Simulation summary

ωB97M-V//PBE0-D3(BJ) gives the gas-phase reaction Ni(hfac)2 + H2O → Ni(OH)(hfac) + Hhfac (hfac: hexafluoroacetylacetonato) (remark: not checked against measurements; a ground state's spin is unsure) an enthalpy of reaction at 298 K of 122.7 kJ/mol, a reaction Gibbs free energy at 298 K and 1 bar of 105 kJ/mol, a reaction Gibbs free energy at 500 K and 1 bar of 91 kJ/mol and a reaction Gibbs free energy at 700 K and 1 bar of 78 kJ/mol.

ωB97M-V//ωB97X-D3(BJ) gives the dipolar dissociation (DD) channel e⁻ + MoO2I2 → O⁻ + [MoOI2]⁺ + e⁻ (gas phase) (remark: not checked against measurements) a thermochemical reaction threshold ΔE(0 K) of 13.05 eV.

scalar-relativistic CCSD(T) gives an isolated pair of neutral Cl and Hf atoms (lowest electronic state found, relative to the separate atoms) (remark: not checked against measurements) a potential energy of interaction with the atoms 0.45 Å apart of 2334.5 eV, a potential energy of interaction with the atoms 0.5 Å apart of 1668.1 eV, a potential energy of interaction with the atoms 0.6 Å apart of 906.6 eV, a potential energy of interaction with the atoms 0.7 Å apart of 534.3 eV, a potential energy of interaction with the atoms 0.8 Å apart of 328.9 eV and a potential energy of interaction with the atoms 0.9 Å apart of 205.2 eV.

ωB97X-D3(BJ) gives the reactant complex of the gas-phase abstraction MoH2Cp2 + CH3 → MoHCp2 + CH4 (doublet) a distance between the Mo and H atoms whose bond is broken in the reaction of 1.67 angstrom, a Mo-H Mayer bond order (bond broken by the reaction) of 0.84, a carbon–hydrogen distance for the bond that the reaction forms of 3.41 angstrom and a bond order (Mayer) of the C–H bond formed on going from reactants to products of 0.00.